First-principles data

DFT-HSE06 gives the Ti_Hf–F_O complex in o-HfO₂ (Pca2₁) (charge -1, spin 1, on the O site with 3 Hf at a mean 2.10 Å, about C1 symmetry, nucleus: F with 1 Ti at 2.20 Å, 2 Hf at 2.20 to 2.23 Å and 1 O at 2.45 Å, part of the defect, 2.2 Å from the atom with the most spin) (remark: the electron may be partly the host's own; in a test radical the isotropic part was over 25% off the all-electron value) a ¹⁹F isotropic hyperfine interaction A_iso of -3.26 MHz and an anisotropic hf coupling A_aniso of ¹⁹F (A∥ = A_iso + 2A_aniso) of -3.16 MHz. rev-vdW-DF2 on r²SCAN+rVV10 geometries gives one NO molecule in amorphous SiO₂ (low density) (at one cell's bottleneck, in a ring of 8 Si and 8 O atoms, centred 2.39 Å from the nearest atom of the undisturbed glass, closest contact N to O 2.58 Å) (remark: not checked against measurements; the glass is a bond-switching model; the search can miss sites where the gas takes an electron or reacts) a gas permeation barrier, taken as the maximum insertion energy along the easiest path through the glass with respect to the free gas of 0.41 eV and a diffusion activation energy ED (maximum along the most favourable pathway through the glass, measured from the most stable site) of 0.65 eV. r²SCAN+rVV10 gives a Cl atom (bonded to Al of the surface; one of 2 alike) of reacted SiCl2 (split into Si (on O) and 2 × Cl (on Al)) on bare α-Al2O3(0001) (coverage 0.73 per nm²) (remark: other products may be lower) an adsorbate–surface Cl–Al bond length of 2.11 Å and a height relative to the topmost heavy atom of the surface before adsorption of 2.6 Å. r²SCAN molecular dynamics predicts that one impact of a neutral 15 eV Ar atom on GaN(0001), with three Cl for every four top Ga atoms (incident along the normal, aimed at a point 0.1 Å from the highest Ga atom, on a line that passes 1.78 Å from Cl 1.8 Å above the top and 1.85 Å from Cl 1.8 Å above the top, slab at 0 K) (remark: one trajectory, not a mean) has a maximum depth d_max of Ar below the topmost host atom (negative above it) of -1.44 Å, a closest-approach distance r_min of the projectile to any chlorine atom of 2.15 Å, a closest-approach distance r_min of the projectile to any gallium atom of 1.92 Å, a closest-approach distance r_min of the projectile to any nitrogen atom of 2.62 Å, an energy of the most energetic N recoil in the target of 0.09 eV and an energy of the most energetic Ga recoil in the target of 1.70 eV. DFT-r2SCAN gives praseodymium-doped tetragonal Hf₀.₅Zr₀.₅O₂ (space group P42/nmc) with Pr on 18.8% of its cation sites and compensating vacancies on 4.69% of its O sites (unstressed, disorder represented by a single Hf₁₃Zr₁₃Pr₆O₆₁ quasirandom cell) (remark: the same calculation in r2SCAN+rVV10 missed its lab check; the tetragonal cell is distorted, and is tetragonal only on average; the cell is held, and may deform if free; nearer to cubic than to tetragonal) an εr^S (static, mean) of 29.8, a lowest principal low-frequency permittivity at constant strain, electronic plus ionic of 27.0, an intermediate principal value of the clamped static dielectric tensor of 29.4 and a largest eigenvalue of the static dielectric tensor at fixed strain of 33.0.